Calculated properties

[TM] BaRu2BP(100) surface (space group No. 107), 8.0 Å thick film: density of states within about 0.2 eV of the Fermi level = 0.484 states/eV per atom
[r²SCAN] BaLa8Ir4(110) surface (space group No. 12), 8.2 Å thick film: density of states within about 0.2 eV of the Fermi level = 0.858 states/eV per atom
[r2SCAN+D3(BJ)] NbVB(100) surface (space group No. 139), 9.9 Å thick film: density of states within about 0.2 eV of the Fermi level = 0.626 states/eV per atom
[GGA-PBEsol] TiNbMo(11-20) surface (space group No. 156), 6.7 Å thick film: density of states within about 0.2 eV of the Fermi level = 1.290 states/eV per atom
[HSE] Ag2Zn2Sn (space group P4/mbm), (100) surface, 7.8 Å film (remark: doubtful): density of states within about 0.2 eV of the Fermi level = 0.282 states/eV per atom
[r2SCAN+rVV10] La6GeTe5 (space group C2/m), (010) surface, 20.2 Å film: density of states within about 0.2 eV of the Fermi level = 0.557 states/eV per atom
[HSE] Ta6Nb, (100) film, about 10 Å thick ({210} on the underlying cubic axes), with Hf for the outermost Ta: density of states within about 0.2 eV of the Fermi level = 1.129 states/eV per atom
[EV93] CaZnAl (space group No. 44): density of states within about 0.2 eV of the Fermi level = 0.422 states/eV per atom
[PBEsol+SOC] simple cubic polonium: density of states within about 0.2 eV of the Fermi level = 0.597 states/eV per atom, mean Fermi velocity = 11.75 10⁵ m/s
[r²SCAN] Hf3WC4(010) surface (space group No. 12), 8.0 Å thick film: density of states within about 0.2 eV of the Fermi level = 0.307 states/eV per atom
[GGA-PBEsol] Sc5AuAl4(110) surface (space group No. 123), 9.5 Å thick film: density of states within about 0.2 eV of the Fermi level = 0.783 states/eV per atom
[r2SCAN+D4] Mg7In2 (space group P-31m) (remark: doubtful): density of states within about 0.2 eV of the Fermi level = 0.313 states/eV per atom
[BEEF-vdW] Mg2Sc3Pd4 (space group No. 164): density of states within about 0.2 eV of the Fermi level = 0.761 states/eV per atom
[AM05] FeAlGe(001) surface (space group No. 129), 10.9 Å thick film: density of states within about 0.2 eV of the Fermi level = 0.600 states/eV per atom
[MS1] MoRu3Si2, (110) film, about 8 Å thick (on the ordered crystal's own axes): density of states within about 0.2 eV of the Fermi level = 0.489 states/eV per atom
[TM] YAu(100) surface (space group No. 63), 11.1 Å thick film: density of states within about 0.2 eV of the Fermi level = 0.827 states/eV per atom
[GGA-PBEsol] Sc3NiAl5(10-10) surface (space group No. 189), 5.8 Å thick film: density of states within about 0.2 eV of the Fermi level = 1.028 states/eV per atom
[r²SCAN] Sc5Ru4In(110) surface (space group No. 123), 9.1 Å thick film: density of states within about 0.2 eV of the Fermi level = 0.716 states/eV per atom
[r2SCAN+SOC] V4Mo(0001) surface (space group No. 166), 8.7 Å thick film: density of states within about 0.2 eV of the Fermi level = 1.331 states/eV per atom
[GGA-PBEsol] HfWN (space group P3m1), (11-20) surface, 4.7 Å film: density of states within about 0.2 eV of the Fermi level = 0.606 states/eV per atom
[GGA-PBEsol] RhCo4Pt3(010) surface (space group No. 12), 5.3 Å thick film: density of states within about 0.2 eV of the Fermi level = 1.309 states/eV per atom, spin polarisation near the Fermi level = -47.18 %, largest spin moment on one atom = 2.038 μB
[r2SCAN+SOC] Pd5Te(100) surface (space group No. 65), 8.1 Å thick film: density of states within about 0.2 eV of the Fermi level = 0.823 states/eV per atom
[HSE] SrPt2ZnGe (space group I-4m2), (100) surface, 6.5 Å film (remark: doubtful): density of states within about 0.2 eV of the Fermi level = 0.356 states/eV per atom
[GGA-PBEsol] Pd7In(100) surface (space group No. 139), 7.8 Å thick film: density of states within about 0.2 eV of the Fermi level = 1.309 states/eV per atom
[LDA] SrCa4Ag2(100) surface (space group No. 11), 7.7 Å thick film: density of states within about 0.2 eV of the Fermi level = 0.830 states/eV per atom
[r2SCAN+rVV10] Sc4NiCu2Ga(11-20) surface (space group No. 166), 11.4 Å thick film: density of states within about 0.2 eV of the Fermi level = 0.738 states/eV per atom
[GGA-PBEsol] HoAgTe2(001) surface (space group No. 113), 9.3 Å thick film: density of states within about 0.2 eV of the Fermi level = 1.435 states/eV per atom, spin polarisation near the Fermi level = -68.64 %, largest spin moment on one atom = 3.679 μB
[LDA] AuAg4In(11-20) surface (space group No. 156), 4.4 Å thick film (remark: doubtful): density of states within about 0.2 eV of the Fermi level = 0.360 states/eV per atom
[PBEsol+SOC] Ni5Sn (space group Cmmm): density of states within about 0.2 eV of the Fermi level = 1.385 states/eV per atom, largest spin moment on one atom = 0.001 μB
[HSE] CaInF6, (001) film, about 13 Å thick, with Br for the outermost F: density of states within about 0.2 eV of the Fermi level = 1.193 states/eV per atom
[r²SCAN] Ti2Pt3Cu3(10-10) surface (space group No. 155), 4.0 Å thick film: density of states within about 0.2 eV of the Fermi level = 0.671 states/eV per atom
[MVS] CoPt2Ni (space group P4/mmm), (110) surface, 7.5 Å film: density of states within about 0.2 eV of the Fermi level = 1.329 states/eV per atom, spin polarisation near the Fermi level = -80.32 %, largest spin moment on one atom = 2.295 μB